Within DFT-r2SCAN, CaAuZn2 (R3m, no. 160) is found to have a D_calc of 7.171 g/cm³, a ⟨dNN⟩ of 2.693 Å, a lattice constant a of 4.424 Å, a unit-cell parameter c of 15.07 Å and an Au-site bond length averaged over the 10 nearest neighbours of 2.868 Å. MgZn3S2Se2 (R3m, no. 160) was studied in DFT-r2SCAN, where its D_calc equals 5.136 g/cm³, its ⟨dNN⟩ equals 2.588 Å, its lattice constant a equals 3.700 Å, its unit-cell parameter c equals 36.21 Å and its Zn-site bond length averaged over the 6 nearest neighbours equals 2.603 Å. Within DFT-HSE06, Ca2SeH2 (P-3m1, no. 164) is found to have a D_calc of 2.857 g/cm³, a ⟨dNN⟩ of 2.432 Å, a lattice constant a of 4.050 Å, a unit-cell parameter c of 6.593 Å and a Ca-site bond length averaged over the 4 nearest neighbours of 2.428 Å. MoRu2 (C2/c, no. 15) was studied in DFT-PBEsol, where its D_calc equals 11.80 g/cm³, its ⟨dNN⟩ equals 2.636 Å, its lattice constant a equals 8.221 Å, its unit cell dimension b equals 4.718 Å, its unit-cell parameter c equals 5.112 Å and its ∠(a, c) of the conventional cell equals 122.2 °. KFeI4 (P-4, no. 81) was studied in DFT-PBEsol, where its D_calc equals 4.119 g/cm³, its ⟨dNN⟩ equals 2.708 Å, its lattice constant a equals 8.722 Å, its unit-cell parameter c equals 6.387 Å and its K-site bond length averaged over the 4 nearest neighbours equals 3.660 Å. Measurements on AgNbO3 (phase not stated) find a density of 6.8 g/cm³ (theoretical (X-ray) density). Within DFT-HSE06, AgNbO3 (P4mm, no. 99) is found to have a D_calc of 6.622 g/cm³, a ⟨dNN⟩ of 2.057 Å, a lattice constant a of 3.922 Å, a unit-cell parameter c of 4.056 Å and an Ag-site bond length averaged over the 4 nearest neighbours of 2.678 Å. Ti6Mn3Al2Tl (Cmmm, no. 65) was studied in DFT-r2SCAN, where its D_calc equals 6.514 g/cm³, its ⟨dNN⟩ equals 2.618 Å, its lattice constant a equals 4.335 Å, its unit cell dimension b equals 13.02 Å, its unit-cell parameter c equals 6.417 Å and its Al-site bond length averaged over the 12 nearest neighbours equals 2.902 Å. Within DFT-r2SCAN, TiCu2Ni2 (I4/mmm, no. 139) is found to have a D_calc of 8.055 g/cm³, a ⟨dNN⟩ of 2.478 Å, a lattice constant a of 3.076 Å, a unit-cell parameter c of 12.74 Å and a Ni-site bond length averaged over the 14 nearest neighbours of 2.664 Å. YCuOS (R-3m, no. 166) was studied in DFT-r2SCAN, where its D_calc equals 5.412 g/cm³, its ⟨dNN⟩ equals 2.310 Å, its lattice constant a equals 3.797 Å, its unit-cell parameter c equals 29.57 Å and its Cu-site bond length averaged over the 7 nearest neighbours equals 2.495 Å. Within DFT-r2SCAN, Hf2RuCu (Fm-3m, no. 225) (-1.6% axial strain in the [110] direction) is found to have a D_calc of 12.88 g/cm³, a ⟨dNN⟩ of 2.780 Å, a shortest bond length from Hf to its first coordination sphere of 2.779 Å, a longest Hf–X distance (X = first-shell neighbor) of 2.812 Å and an average strain perpendicular to the loading direction of 0.591 %. Within r2SCAN+D3(BJ), SbInSe2Te (Cm, no. 8) is found to have a D_calc of 6.117 g/cm³, a ⟨dNN⟩ of 2.792 Å, a lattice constant a of 19.78 Å, a unit cell dimension b of 4.058 Å, a unit-cell parameter c of 7.115 Å and a ∠(a, c) of the conventional cell of 96.86 °. Ga2AlP3 (Pmm2) was studied in DFT-r2SCAN, where its D_calc equals 3.525 g/cm³, its ⟨dNN⟩ equals 2.363 Å, its lattice constant a equals 3.863 Å, its unit cell dimension b equals 11.59 Å, its unit-cell parameter c equals 5.457 Å and its P-site bond length averaged over the 4 nearest neighbours equals 2.365 Å. Ta2NiSi2 (Immm, no. 71) was studied in DFT-r2SCAN, where its D_calc equals 11.37 g/cm³, its ⟨dNN⟩ equals 2.407 Å, its lattice constant a equals 3.619 Å, its unit cell dimension b equals 5.015 Å, its unit-cell parameter c equals 7.672 Å and its Ta-site bond length averaged over the 15 nearest neighbours equals 2.898 Å. AlVO4 (F-43m, no. 216) (+2% biaxial strain parallel to (001)) was studied in DFT-HSE06, where its D_calc equals 1.879 g/cm³, its ⟨dNN⟩ equals 1.700 Å, its shortest bond length from V to its first coordination sphere equals 1.690 Å, its longest V–X distance (X = first-shell neighbor) equals 1.690 Å and its relative change in the (001) interplanar spacing equals -3.061 %. TiNbRu4Rh2Al4 (C2/m, no. 12) was studied in DFT-r2SCAN, where its D_calc equals 8.539 g/cm³, its ⟨dNN⟩ equals 2.598 Å, its lattice constant a equals 8.615 Å, its unit cell dimension b equals 6.146 Å, its unit-cell parameter c equals 6.666 Å and its ∠(a, c) of the conventional cell equals 108.8 °. Within DFT-r2SCAN, MgAl2HfO6 (R3, no. 146) is found to have a D_calc of 6.037 g/cm³, a ⟨dNN⟩ of 1.904 Å, a lattice constant a of 5.033 Å, a unit-cell parameter c of 13.27 Å and a Hf-site bond length averaged over the 6 nearest neighbours of 2.095 Å. TiRuFeGe (F-43m) (-1.5% uniaxial strain along [001]) was studied in DFT-HSE06, where its D_calc equals 9.080 g/cm³, its ⟨dNN⟩ equals 2.545 Å, its shortest bond length from Ge to its first coordination sphere equals 2.545 Å, its longest Ge–X distance (X = first-shell neighbor) equals 2.545 Å and its average strain perpendicular to the loading direction equals 0.389 %. Within DFT-r2SCAN, TiPdAuIn (F-43m, no. 216) is found to have a D_calc of 11.27 g/cm³, a ⟨dNN⟩ of 2.815 Å, a lattice constant a of 6.501 Å and an Au-site bond length averaged over the 8 nearest neighbours of 2.815 Å. Within DFT-r2SCAN, Ca3MnC4 (C2/m, no. 12) is found to have a D_calc of 2.929 g/cm³, a ⟨dNN⟩ of 1.859 Å, a lattice constant a of 15.10 Å, a unit cell dimension b of 3.650 Å, a unit-cell parameter c of 4.784 Å and a ∠(a, c) of the conventional cell of 106.3 °. Within DFT-r2SCAN, ZnCdSSe (Pmm2) is found to have a D_calc of 5.005 g/cm³, a ⟨dNN⟩ of 2.436 Å, a lattice constant a of 4.029 Å, a unit cell dimension b of 4.079 Å, a unit-cell parameter c of 5.829 Å and a Zn-site bond length averaged over the 4 nearest neighbours of 2.414 Å. Within DFT-r2SCAN, HfMo2SiC4 (P3m1, no. 156) is found to have a D_calc of 7.176 g/cm³, a ⟨dNN⟩ of 2.006 Å, a lattice constant a of 3.375 Å and a Hf-site bond length averaged over the 4 nearest neighbours of 2.138 Å. Within DFT-r2SCAN, Y2Mn2IrRuGe4 (C222, no. 21) is found to have a D_calc of 8.324 g/cm³, a ⟨dNN⟩ of 2.587 Å, a lattice constant a of 5.689 Å, a unit cell dimension b of 10.75 Å, a unit-cell parameter c of 5.686 Å and an average distance from Ru to its 4 nearest neighbors of 2.451 Å. La2YRu3Si6 (C2/m, no. 12) was studied in DFT-r2SCAN, where its D_calc equals 6.160 g/cm³, its ⟨dNN⟩ equals 2.588 Å, its lattice constant a equals 7.062 Å, its unit cell dimension b equals 12.22 Å, its unit-cell parameter c equals 5.741 Å and its ∠(a, c) of the conventional cell equals 114.2 °. Within DFT-r2SCAN, NbZn2Si (P4/mmm) is found to have a D_calc of 7.195 g/cm³, a ⟨dNN⟩ of 2.673 Å, a lattice constant a of 3.780 Å, a unit-cell parameter c of 4.067 Å and a Si-site bond length averaged over the 12 nearest neighbours of 2.742 Å.